Computed values

MnFe$_3$Si$_4$ in No. 146, biaxially strained by +1.6% in the (0001) plane, cell otherwise fixed
functional: MACE-MPA-0 (machine-learned potential)
elastic strain energy: 6.797 meV per atom
mean biaxial stress (tension positive): 5.931 GPa